Calculated properties

* melt-quenched amorphous InGaZnO4 (quench rate 270 K/ps), In atom (with a share of the trapped electrons; neighbours O at 2.15, 2.22 and 2.33 Å; nearest metal Zn at 3.01 Å; 2.03 Å from the defect) at an O vacancy with one H 4.0 Å away (charge -1; as H on metal; the missing O was bonded to 2 In and 1 Ga; the metals nearest to the vacant site are Zn at 1.7 Å, In at 2.0 Å, In at 2.5 Å, Zn at 3.0 Å and Ga at 3.5 Å): r2SCAN (remark: a learned potential made the glass; it may ionize in a larger cell; metals trap two of the electrons, and in HSE06 such forms are almost never as stable as charge +1) gain of s electrons in the atom's sphere (relative to the same atom without the defect) 0.20
* clean TiO2-terminated (001) surface of tetragonal SrTiO3, etch step CHF3(g) → CHF2 (on 1 O and 1 Ti) + F (on 1 Ti) (CHF3 breaking its C-F bond), lateral cell area of 1.21 nm²: transition-state theory on ωB97M-V//r2SCAN+rVV10 (remark: not checked against measurements) log10 of the rate of crossing the barrier in s⁻¹ (from the gas at 1 Torr, per free site, 25 °C) -14.1, log10 of the rate of crossing the barrier in s⁻¹ (from the gas at 1 Torr, per free site, 250 °C) -7.5, log10 of the rate of crossing the barrier in s⁻¹ (from the gas at 1 Torr, per free site, 600 °C) -3.8, log10 of the rate constant of crossing the barrier in s⁻¹ (from the adsorbed state, 25 °C) -12.9, log10 of the rate constant of crossing the barrier in s⁻¹ (from the adsorbed state, 250 °C) -2.1, log10 of the rate constant of crossing the barrier in s⁻¹ (from the adsorbed state, 600 °C) 3.7
* alpha-Al2O3 (R-3c), Ca on Al's site next to interstitial Cu, charge +2, spin 1, about C1 symmetry, nucleus: Al with 6 O at 1.80 to 1.99 Å and 1 Cu at 2.27 Å, 2.27 Å from the atom with the most spin: DD-PBE0 on HSE06 geometries quadrupole coupling eQVzz/h of ²⁷Al -1.09 MHz, net spin on the atom (in its Voronoi cell) -0.007 electrons
* m-ZrO2, Pt-for-Zr substitution, μ_tot(q = -1) = 1 μB, μ_tot(q = -2) = 0 μB, q = -2 in a metastable atomic configuration: r2SCAN (remark: one charge is never the lowest (negative U); the host also self-traps holes; such barriers missed their lab check, and real ones can be far lower) Marcus capture barrier (hole capture at charge -2) 1.06 eV
* baddeleyite-type HfO2, defect pair of a Ta-for-Hf substitution and a Lu-for-Hf substitution, ground-state structure at each charge state q: DD-r2SCAN (remark: not checked against measurements) relaxation volume (charge 0) 1.2 Å³, slope of the formation energy with tensile biaxial strain in the (001) plane (charge 0) -20 meV/%, slope of the formation energy with tensile strain under uniaxial stress along [100] (charge 0) -8 meV/%
* Ti_Mo defect at a depth of 4.6 Å in Mo/Si-terminated tetragonal MoSi2(110): rev-vdW-DF2 (remark: this method missed its lab check on pure metals) substitution energy (Ti taken from solid Ti, Mo returned to solid Mo) 0.25 eV
* a-In-Ga-O (cation ratio In:Ga = 1:2), O atom (bonded to 3 In and 1 Ga at 1.93 to 2.33 Å), undefected host, quenched structure no. 7: LAK on r2SCAN geometries (remark: such values missed their lab check; a learned potential made the glass) quadrupole coupling C_Q of ¹⁷O 2.13 MHz
* a Ga dangling bond (backed by three N) near the interface of SiO2 on the polar faces of Al0.25Ga0.75N, 0.6 Å into the Al0.25Ga0.75N from interface 1, the metal face, (0001), of Al0.25Ga0.75N against SiO2, total charge 0, reaction: among the atoms of Ga• + H2O, a step that breaks Ga-O and O-H and forms Al-O, Ga-H, Ga-O and Ga-O: LC-ωPBE + transition-state theory with a kT/h prefactor (remark: one path at one site in one model; a more direct path may be much lower; an end point may not be fully relaxed; may include a change elsewhere in the stack; more than one step, with one saddle converged; the reactants have a lower arrangement; no saddle lies above both ends; not checked against measurements) log10 of the zero-point-corrected forward rate per second (at 125 °C) -8.9, log10 of the zero-point-corrected forward rate per second (at 400 °C) 0.3
* non-crystalline In–Ga–Zn oxide with [In]:[Ga]:[Zn] = 3:2:1, O atom (bonded to 2 In and 1 Ga; 2.77 Å from the defect) (the higher in shift of 2 such) at an O vacancy (charge +2; the missing O was bonded to 2 In and 1 Ga; nearest metals Ga at 2.1 Å, In at 2.4 Å, In at 2.4 Å, In at 3.5 Å and Ga at 3.7 Å): r2SCAN (remark: not checked against measurements; a learned potential made the glass; without the cell's charged background, about 0.2 eV higher per unit of positive charge; with the core hole its sign may differ) initial-state O 1s binding-energy shift (relative to its element's mean in the defect-free film) -0.04 eV, initial-state O 1s binding-energy shift (relative to the same atom without the defect) 0.28 eV
* Cu (Fm-3m), ordered Cr-for-Cu substitution (1 per 16 Cu sites), charge-neutral Cu15Cr supercell (Im-3m) under uniaxial tensile stress along [110]: RPBE true tensile stress (at 10% tensile strain) 3.76 GPa
* amorphous Ga-Zn oxide (Ga:Zn = 2:1), O atom (bonded to 3 Ga; 3.76 Å from the defect) at interstitial H (charge +1; as a hydroxyl; nearest metals Ga at 2.4 Å, Zn at 2.5 Å, Zn at 2.6 Å, Ga at 2.7 Å and Ga at 3.0 Å): LAK on r2SCAN geometries (remark: such values missed their lab check; a learned potential made the glass; includes a lasting rearrangement of the glass) quadrupole coupling C_Q of ¹⁷O 4.42 MHz
* non-crystalline In–Ga–Zn oxide with [In]:[Ga]:[Zn] = 5:1:3, O atom (bonded to 2 In and 1 Ga; 2.54 Å from the defect) at interstitial H (charge +1; as a hydroxyl; nearest metals Ga at 2.5 Å, In at 2.6 Å, In at 2.6 Å, In at 2.9 Å and In at 3.1 Å): r2SCAN (remark: such values missed their lab check; a learned potential made the glass) quadrupole coupling C_Q of ¹⁷O 4.95 MHz, field-gradient asymmetry η 0.36